First-principles data

When hexagonal MoZrSe4 (space group No. 187) (same cell size and shape as TiMoSe4) is calculated with r2SCAN, the N(E) within ~0.2 eV of E_F is 0.193 states/eV per atom.
We ran HSE06 on monoclinic Sn2Mg (space group No. 12) (same cell size and shape as InSn2) and found that its N(E) within ~0.2 eV of E_F is 0.476 states/eV per atom and its average v_F is 10.38 10⁵ m/s.
When trigonal TiHf2Se6 (space group No. 164) (same cell size and shape as Hf2TiS6) is calculated with MS2, the N(E) within ~0.2 eV of E_F is 0.148 states/eV per atom.
We ran rVV10 on Sn3STe3Se2 (space group P1) and found that its N(E) within ~0.2 eV of E_F is 0.514 states/eV per atom, its Hill shear modulus is 8.06 GPa, its E_VRH is 22.68 GPa and its polycrystalline Poisson's ratio ν (Hill average) is 0.407.
We ran PBEsol on orthorhombic SnAuSb2 (space group No. 65) and found that its N(E) within ~0.2 eV of E_F is 0.459 states/eV per atom and its average v_F is 9.368 10⁵ m/s.
When tetragonal Al3Cu3NbTa (space group No. 99) is calculated with LDA, the N(E) within ~0.2 eV of E_F is 0.511 states/eV per atom.
We ran PBEsol+SOC on cubic W2MoTa (space group No. 225) (same cell size and shape as TaNbW2) and found that its N(E) within ~0.2 eV of E_F is 0.400 states/eV per atom and its average v_F is 7.242 10⁵ m/s.
When trigonal MoNbSeTe3 (space group No. 156) (ε_biax = +3% in the (0001) plane) is calculated with r²SCAN+rVV10 (remark: doubtful: two programs disagree under rVV10), the N(E) within ~0.2 eV of E_F is 0.290 states/eV per atom.
When W2RuCu (space group Cmmm) (on the lattice of W2RuPt) is calculated with rSCAN, the N(E) within ~0.2 eV of E_F is 0.602 states/eV per atom.
We ran PBEsol on hexagonal Ga3NiRh2Zr3 (space group No. 189) and found that its N(E) within ~0.2 eV of E_F is 0.540 states/eV per atom, its Hill shear modulus is 69.44 GPa, its E_VRH is 182.5 GPa, its C11 is 256.6 GPa, its C12 is 106.2 GPa and its C13 is 136.8 GPa.
When rhombohedral GaNiIrBa (space group No. 160) is calculated with PBEsol, the N(E) within ~0.2 eV of E_F is 0.775 states/eV per atom, the average v_F is 2.376 10⁵ m/s, the Hill shear modulus is 20.83 GPa, the E_VRH is 57.20 GPa, the C11 is 154.7 GPa and the C12 is 74.99 GPa.
When delta-Ni2Al3 (space group No. 164) is calculated with vdW-DF2, the N(E) within ~0.2 eV of E_F is 0.271 states/eV per atom.
We ran r²SCAN+rVV10 on tetragonal AlCuRh2 (space group No. 123) and found that its N(E) within ~0.2 eV of E_F is 0.944 states/eV per atom, its average v_F is 2.896 10⁵ m/s, its Drude plasma energy ħω_p averaged over directions is 4.910 eV, its free-carrier plasma energy in the ab plane is 4.694 eV, its c-axis Drude plasma frequency is 5.314 eV and its product of resistivity and electron mean free path, averaged over directions is 8.013 10⁻¹⁶ Ω m².
We ran PBEsol on tetragonal V2ZrTiSi2 (space group No. 107) and found that its N(E) within ~0.2 eV of E_F is 0.572 states/eV per atom, its Hill shear modulus is 63.15 GPa, its E_VRH is 168.1 GPa, its C11 is 200.4 GPa, its C12 is 184.5 GPa and its C13 is 96.67 GPa.
We ran r2SCAN on quaternary Heusler SnNiCoMn (ε_biax = -0.5% in the (001) plane) and found that its N(E) within ~0.2 eV of E_F is 0.245 states/eV per atom, its average v_F is 7.225 10⁵ m/s, its near-E_F spin polarization is 25.56 %, its largest atomic spin magnetic moment is 3.870 μ_B, its strain energy is 0.419 meV/atom and its avg. in-plane stress (+ = tension) is -0.966 GPa.
We ran PBEsol on cubic InNb6V (space group No. 200) and found that its N(E) within ~0.2 eV of E_F is 1.019 states/eV per atom, its Hill shear modulus is 72.03 GPa, its E_VRH is 190.5 GPa, its C11 is 295.6 GPa, its C12 is 120.0 GPa and its C44 is 63.10 GPa.